Formula, Space group, System, Theory, Result
BaPdSn3(100) slab, I4mm, 4.9 Å thin film, DFT-HSE06, work function 3.8 eV
HfTi2N3, P4/nmm, -, MS1, density of states within about 0.4 eV of the Fermi level 0.375 states/eV per atom